Simulation summary

C16H12FeN6S4 in P21/c, No. 14 / r2SCAN+rVV10 / elastic constant C44: 9.7 GPa / elastic constant C55: 10.2 GPa / elastic constant C66: 8.5 GPa / elastic constant C15: 2.4 GPa / elastic constant C25: -2.0 GPa / elastic constant C35: 2.8 GPa
InGa3O6 in P-1, No. 2 / r²SCAN / elastic constant C11: 339 GPa / elastic constant C12: 120 GPa / elastic constant C13: 88.7 GPa / elastic constant C22: 214 GPa / elastic constant C23: 114 GPa / elastic constant C33: 305 GPa
In2CrF5 in P-1, No. 2 / r2SCAN+U / elastic constant C45: 0.3 GPa / elastic constant C46: -1.3 GPa / elastic constant C56: 2.7 GPa
SrRuO3 in Cmmm, No. 65 / r²SCAN / elastic constant C44: 57.2 GPa / elastic constant C55: 65.3 GPa / elastic constant C66: 35.5 GPa
VW2B4 in Immm, No. 71 / r²SCAN / elastic constant C44: 243 GPa / elastic constant C55: 246 GPa / elastic constant C66: 251 GPa
Ti2Rh3Zn in P-3m1, No. 164 / r²SCAN (remark: elastically unstable) / elastic constant C11: 279 GPa / elastic constant C12: 182 GPa / elastic constant C13: 144 GPa / elastic constant C33: 322 GPa / elastic constant C44: 17.3 GPa / elastic constant C14: 49.2 GPa
Pd7P3 in R-3, No. 148 / r²SCAN / elastic constant C11: 217 GPa / elastic constant C12: 157 GPa / elastic constant C13: 126 GPa / elastic constant C33: 216 GPa / elastic constant C44: 23.9 GPa / elastic constant C14: 8.5 GPa
LaAuZnIn in F-43m, No. 216 / r²SCAN / elastic constant C11: 105 GPa / elastic constant C12: 59.9 GPa / elastic constant C44: 22.4 GPa